First-principles data

When CaB2NbO6 (R-3) is calculated with SCAN, the density of states within about 0.4 eV of the Fermi level is 0.679 states/eV per atom.
When Na6LaLuAs4 (C2/m) is calculated with PBEsol, the volume is 22.5 Å³ per atom.